DFT results

When KAgC2N2 in R-3m, #166 (-1% [1-100] uniaxial strain) is calculated with TASK, the calculated energy band gap is 4.72 eV.